DFT results

When the ligand transfer Cl* + HBr → Br* + HCl, which hands Br to a top Hf atom (originally bonded to 4 O and 3 Cl) on chlorinated m-HfO2(-111) with 9.2 Cl/nm² (1.31 nm^2 surface supercell) is calculated with rev-vdW-DF2//r2SCAN+rVV10 (remark: not checked against measurements; a far lower form of the product probably exists; includes the strain of a crowded layer), the ΔEr from isolated reactants to desorbed products is 0.06 eV, the reaction energy from the separated reactants to the adsorbed products, before desorption is -0.16 eV and the E_des(product) is 0.22 eV.

When the etch reaction AlF3(s) + 3 iPrOH(g) → Al(OiPr)3(g) + 3 HF(g) of AlF3 bulk (R-3c) is calculated with ωB97M-V//r2SCAN+rVV10 (remark: only r2SCAN+rVV10 has a lab check's verdict), the ΔE_rxn per atom removed (overall reaction) is 4.67 eV.

When the gas-phase dissociation GaCp3 → GaCp2 + Cp is calculated with B2GP-PLYP-D3(BJ)//ωB97X-D3(BJ) (remark: not checked against measurements), the bond dissociation energy at 0 K is 2.71 eV.

When vanadium incorporated on the silicon sublattice neighboring sulfur incorporated on the carbon sublattice in 4H-SiC (4H polytype, charge 0, spin 3/2, on the quasi-cubic site of C and the quasi-cubic site of Si, about Cs symmetry, nucleus: Si with 4 C at 1.82 to 1.91 Å, 3.14 Å from the atom with the most spin, mean of 2 alike) is calculated with PBEsol on HSE06 geometries, the spin-up minus spin-down electron count in the atom's Voronoi cell is 0.027 electrons.

We ran harmonic transition-state theory on optB88-vdW//rev-vdW-DF2 on SiCl4* dissociation to SiCl3* + Cl* over Si-precovered, Si-terminated tetragonal MoSi2(112) (16.9 adatoms/nm²) (cell cross-section 1.24 nm^2) (remark: the same calculation in rev-vdW-DF2 missed its lab check on clean surfaces' barriers; the layer has a lower arrangement that the search missed; the surface itself rearranges; counts from the reactant's rearranged layer; DFT didn't follow the whole path; may be too fast, as any rise to the separated fragments isn't counted) and found that its log10 of the reaction probability per gas-surface collision at 300 °C is -2.4.

We ran r2SCAN+rVV10 on the band of the O-H stretch of weakly hydrogen-bonded OH bonded to Si (4 modes per cell) at the reacting site after the step O-H* + MoOCl4 → O-MoOCl3* + HCl on α-cristobalite SiO2(101) slab bearing 4.9 single silanols (≡Si-OH) per square nanometer of surface (supercell cross-section 1.6 nm²) (remark: the product may have lower forms) and found that its ⟨d⟩ of the stretching bonds is 0.964 Å, its Cartesian force constant of the bonded pair projected onto the bond axis is 48.6 eV/Å² and its H-bond distance from H to the acceptor Cl or O is 2.53 Å.

We ran DD-PBE0 on HSE06 geometries on a fluorine–aluminum defect pair (F_{O}–Al_{Si}) in zircon-type ZrSiO4 (charge -1, spin 1/2, about Cs symmetry, nucleus: Al with 3 O at 1.70 to 1.71 Å and 1 F at 1.74 Å, part of the defect, 3.86 Å from the atom with the most spin) and found that its spin-up minus spin-down electron count in the atom's Voronoi cell is 0.001 electrons.

When an ordered monolayer of the phosphonic acid C10H6F17O3P (R-PO(OH)2 → RPO3H* + ½ H2, R = 1H,1H,2H,2H-perfluorodecyl) on (111) face of bare aluminum (areal density 2.9 nm⁻², 1-molecule supercell) is calculated with BEEF-vdW on rev-vdW-DF2 geometries (remark: not checked against measurements), the work function Φ of the uncoated substrate is 4.26 eV.

We ran r2SCAN+rVV10//rev-vdW-DF2 on the reaction NiCp2* → Ni(cyclo[CCHCHCHCH])(Cp)* + H* on Ni/Si-terminated NiSi(111) precovered with 5.2 CH3 per nm² (cell cross-section 1.54 nm^2) (remark: the same calculation in rev-vdW-DF2 missed its lab check on clean surfaces' barriers; the barrier may be too high, as the path starts above the reactants' lowest state; the layer rearranges into a higher form than its reference, and a lower one may exist) and found that its activation energy (Ea) relative to the adsorbed reactant state is 1.42 eV, its saddle-point energy with respect to the gaseous reactant is 1.04 eV and its ETS(covered) − ETS(clean), both relative to the gas phase is 1.89 eV.

When an In atom (bonded to 5 O and 1 H; to 6 O without the defect; 2.26 Å from the defect) at an O vacancy holding one H (charge +1; as H on metal; the missing O was bonded to 4 In; nearest metals In at 1.9 Å, In at 2.3 Å, In at 2.6 Å, In at 2.8 Å and In at 3.3 Å) in amorphous ternary oxide containing indium and gallium in a mole ratio of 3 to 1 is calculated with r2SCAN (remark: such values missed their lab check, which had only other elements; a learned potential made the glass; the sign means little, as η is near 1), the ¹¹⁵In quadrupole coupling C_Q (eQV_zz/h) is -268 MHz and the quadrupole asymmetry parameter η is 0.93.

We ran DD-PBE0 on r2SCAN+rVV10 geometries on perovskite SrZrO3 with 1 Ce for Zr in 8 formula units (stress-free, space group P-1) (remark: not checked against measurements) and found that its computed E_gap is 4.91 eV.

When atomic Al adsorbed on Al/Cu-terminated η2-CuAl(001) (axes b < c < a) is calculated with rev-vdW-DF2, the total net Bader charge summed over the adsorbate atoms is 0.25 e, the work function change upon adsorption at one adsorbate per 1.23 nm² is 0.18 eV and the highest-frequency harmonic mode of the adsorbate is 209 cm-1.